Calculated properties

With r2SCAN+rVV10, we obtain for a Mg2BiLi3O6(001) slab (C2/m) a γ_surf of 1.10 J/m^2. With r2SCAN, we obtain for a V5B6(111) slab (Cmmm) a γ_surf of 3.31 J/m^2. Calculations on an Al17P18H3(11-1) slab (Cm) with r2SCAN (remark: may be polar) yield a γ_surf of 1.09 J/m^2. With r2SCAN+rVV10, we obtain for a Sm3Hf(HO2)(SeO4)4(OH)4·3H2O(001) slab (P1) a γ_surf of 0.24 J/m^2. Calculations on a Ca4As2O(112) slab (I-42d) with r2SCAN+rVV10 (remark: may be polar) yield a γ_surf of 0.77 J/m^2. Calculations on the (10-14) surface of TiVC2 (R-3m) with r2SCAN yield a γ_surf of 1.52 J/m^2. Calculations on the (0001) surface of Hf4Ge2N3 (P-3m1) with r2SCAN yield a γ_surf of 0.80 J/m^2. Calculations on the (001) surface of Ce2ZnZr5N10 (Cm) with r2SCAN yield a γ_surf of 1.39 J/m^2. Calculations on an AlCaLiN2(11-1) slab (P-1) with r2SCAN (remark: may be polar) yield a γ_surf of 1.44 J/m^2. Calculations on a Bi4Pb3Pd3(103) slab (Fmmm) with r2SCAN+rVV10 yield a γ_surf of 0.60 J/m^2. Calculations on a Ca2Ge7O16(110) slab (P-4b2) with r2SCAN yield a γ_surf of 1.15 J/m^2. With r2SCAN+rVV10, we obtain for a BiK3O(20-1) slab (Cm) (remark: may be polar) a γ_surf of 0.26 J/m^2.